r²SCAN predicts that NASICON-type MgTi4(PO4)6 (T = 600 K) has a κ_lat (a axis) of 2.0 W/(m K), a κ_L along b of 2.0 W/(m K) and a κ_L,c of 1.6 W/(m K).
r²SCAN predicts that MnGa2AlS6 [C2/c, monoclinic] (T = 600 K) has a third- to second-order force ratio F_3/F_2 in percent at classical thermal displacements of 25, a % of heat-carrying phonon scattering from 4ph processes of 17 and a 100 × κ_C/(κ_P + κ_C) of 17.
r²SCAN gives LaTaON2 [P21/c, monoclinic] an electronic part of the relative permittivity (ε_el) of 8.84, a lattice contribution to the permittivity ε_latt of 248, a real part of the refractive index of 2.97, a birefringence magnitude of 0.398, a below-bandgap Fresnel reflectance of 0.247 and an electronic polarizability α_e of 11.4 Å³ per formula unit.
r²SCAN+SOC gives electrons in AgCd2AlTe4 [I-42m] a thermopower at 300 K for a doping level of 1e+18 cm⁻³ of -224 uV/K, a thermopower at 300 K for a doping level of 1e+19 cm⁻³ of -78 uV/K and a thermopower at 300 K for a doping level of 1e+20 cm⁻³ of -23 uV/K.
r²SCAN+U and HSE06 gives Mg2MnSbO6 [P1, triclinic] (remark: signs depend on the cell's orientation) a piezoelectric coefficient e11 of 0.03 C m⁻², a piezoelectric coefficient e12 of 0.20 C m⁻², a piezoelectric coefficient e13 of 0.03 C m⁻², a piezoelectric coefficient e14 of 0.08 C m⁻², a piezoelectric coefficient e15 of 0.20 C m⁻² and a piezoelectric coefficient e16 of -0.01 C m⁻².
r²SCAN predicts that α-LiGaO2 has a ν of the strongest IR band of 337 cm-1, an absolute infrared intensity of the most intense band of 1604 km/mol, a summed IR intensity ΣI_IR of 2534 km/mol and a frequency of the highest polar LO mode of 681 cm-1.
r²SCAN and r²SCAN+rVV10 predicts that ordered In0.5Al0.5Sb [P-4m2, tetragonal] has a static k value of 13.7.
r²SCAN predicts that rhombohedral BiAlO3 has an O rms displacement ⟨u²⟩^(1/2) per Cartesian component at 0 K of 5.5 pm, an O rms displacement ⟨u²⟩^(1/2) per Cartesian component at 300 K of 7.7 pm, an Al rms displacement ⟨u²⟩^(1/2) per Cartesian component at 0 K of 4.3 pm, an Al rms displacement ⟨u²⟩^(1/2) per Cartesian component at 300 K of 6.4 pm, a Bi rms displacement ⟨u²⟩^(1/2) per Cartesian component at 0 K of 3.2 pm and a Bi rms displacement ⟨u²⟩^(1/2) per Cartesian component at 300 K of 7.8 pm.